Formula & System & Theory & Minimum O–Ir separation [Å] & Bader charge of the O solute [e] & Oxygen solute atomic volume from Voronoi tessellation [Å3] \\
\hline
interstitial O at the asymmetric 52.2° grain boundary (3 -4 0)/(2 -11 10) (Σ75) in fcc Ir & site ranked 1 of 132 from the most stable by a learned potential, 0.9 solute atoms per nm² & r²SCAN & 1.99 & -0.88 & 13.2 \\